formula & system & functional & smallest distance between an manganese atom and any molybdenum atom [Å] & Bader partial charge on the Mn solute [e] & change in grain boundary normal expansion with respect to the clean boundary [Å] \\
\hline
Mn at the Σ9 (114)[1-10] symmetric tilt grain boundary in bcc Mo & substituting for Mo, 4.75 solute atoms per nm² & DFT-r2SCAN & 2.43 & -0.19 & -0.25 \\